When an O atom (bonded to 1 In and 3 Zn; 2.88 Å from the defect) at an O vacancy holding one H (charge +1; as H on metal; the missing O was bonded to 1 Ga and 3 Zn; nearest metals Ga at 1.8 Å, Zn at 1.9 Å, Zn at 2.9 Å, Zn at 3.1 Å and Ga at 3.3 Å) in melt-quenched amorphous InGaZnO4 (quench rate 3 K/ps) is calculated with HSE06 on r2SCAN geometries (remark: such values missed their lab check; a learned potential made the glass; includes a lasting rearrangement of the glass), the oxygen-17 quadrupolar coupling C_Q is -0.92 MHz.